First-principles data

crystal & system & theory & remark & result \\
\hline
sapphire (Al2O3) & sodium in an interstitial position (Na_i), defects of charge +1 at 1 × 10²⁰ cm⁻³, no scattering by free electrons or holes & r2SCAN + T-matrix and Boltzmann transport & this method missed its lab check on dopants that give free carriers; the defect's scattering is probably a little low & mean phonon-defect scattering rate from the force-constant change alone (2 THz) 0.23 ns⁻¹; mean phonon-defect scattering rate from the force-constant change alone (3 THz) 1.2 ns⁻¹; mean phonon-defect scattering rate from the force-constant change alone (4 THz) 4.3 ns⁻¹; mean phonon-defect scattering rate from the force-constant change alone (6 THz) 36 ns⁻¹; mean phonon-defect scattering rate from the force-constant change alone (8 THz) 120 ns⁻¹; mean phonon-defect scattering rate from the force-constant change alone (12 THz) 160 ns⁻¹ \\
initial complex of AlF3 with AlH(CH3)2 on the gas-phase ligand-exchange pathway to AlHF2 + Al(CH3)2F & spin-zero state & r2SCAN-D4//ωB97X-D3(BJ) & not checked against measurements & enthalpy at 298 K relative to the separated reactants -167.1 kJ/mol \\
splitting of surface-bound N2H4 into 2 surface-bound NH2 fragments on molybdenum(110) with a pre-existing oxygen coverage of 8.0 atoms per nm² & A = 1.12 nm² & harmonic transition-state theory on optB88-vdW//rev-vdW-DF2 & the same calculation in rev-vdW-DF2 missed its lab check on clean surfaces' barriers & log10 of the forward rate constant in s⁻¹ (200 °C) 7.8; log10 of the forward rate constant in s⁻¹ (300 °C) 8.7; log10 of the forward rate constant in s⁻¹ (400 °C) 9.4; log10 of the backward rate constant in s⁻¹ (300 °C, per site at unit coverages) -10.6 \\
ruthenium (0001) surface with a quarter monolayer of oxygen adsorbed at hcp sites in a (2×2) pattern & reaction WF6 → WF5* + F* (dissociative adsorption), surface supercell of 1.01 nm² & RPBE//r2SCAN+rVV10 & not checked against measurements & adsorption energy before reaction (negative if bound) 0.54 eV; reaction energy (from the separated reactants to the product) 0.34 eV; reaction energy (from the separated reactants to the product, at the best site found) 0.16 eV \\
amorphous InGaZnO4 of low density (5.53 g/cm³) & O atom (bonded to 3 In and 1 Zn at 1.95 to 2.30 Å), defect-free, quenched sample 1 & r2SCAN & such values missed their lab check; a learned potential made the glass & quadrupole coupling C_Q of ¹⁷O 3.08 MHz; field-gradient asymmetry η 0.66 \\
fcc Rh Σ9[1-10](111)/(-1-15) ATGB & - & r2SCAN & this method missed its lab check & grain boundary energy 1.243 J/m²; excess volume per area 0.23 Å \\
proton dissociation step [Mo(H2O)6]^3+ <=> [Mo(OH)(H2O)5]^2+ + H^+ in water & - & LC-ωPBE-D3(BJ)/SMD//B3LYP-D4 with no outer waters and a literature proton hydration energy & the same calculation in ωB97M-V/SMD missed its lab check; the method's mean absolute error on like measurements is 4.1 log units & pKa at 25 °C 0.4 \\
amorphous InGaZnO4 with an amorphous Al2O3 overlayer & mean line of the regular Zn atoms inside the amorphous InGaZnO4 in a stack & r2SCAN ΔSCF on HSE06 geometries & one small model of the interface & core-level Zn 2p3/2 binding energy (from the valence band maximum of amorphous InGaZnO4, calibrated to one measured line) 1019.77 eV \\
gaseous ZrCl(NMe2)⁺ & cation of: chloro(dimethylamido)zirconium & ωB97M-V//ωB97X-D3(BJ) & - & ground-state spin multiplicity 2 \\
rutile TiO2 with 2 Ga for Ti and 1 O vacancy in 8 formula units & lowest arrangement found, (001) film at -2% biaxial strain, space group P1, the ideal rutile cell's axes a ≤ b & PBEsol & the same calculation in r2SCAN+rVV10 missed its lab check; functionals disagree on whether it's polar; the cell is polar, so this may be a frozen ferroelectric's response; r2SCAN+rVV10 missed a lab check of how strain shifts anatase's soft mode; undoped rutile TiO2 comes out much too soft & soft-mode frequency along a 57 cm-1; soft-mode frequency along b 57 cm-1; soft-mode frequency along c 131 cm-1; soft-mode share of the ionic permittivity along a 0.20; soft-mode share of the ionic permittivity along b 0.33; soft-mode share of the ionic permittivity along c 0.21 \\
gas-phase dissociation Hf(NH2)2(NMe2)⁻ → Hf(NH2)2 + NMe2⁻ & - & ωB97M-V//ωB97X-D3(BJ) & not checked against measurements; the spin-orbit correction may lower a closed shell slightly too much & dissociation energy at 0 K 3.44 eV \\
O3(ads) on a-SiO2, OH site density 4.1 /nm² & coverage 0.69 × 10¹⁴ cm⁻², molecular state & ωB97M-V//r2SCAN+rVV10 & the same calculation in r2SCAN+rVV10 missed its lab check; one small patch, and a learned potential made the glass; the surface is metastable, as it has a lower form & adsorption energy (negative if bound) -0.35 eV \\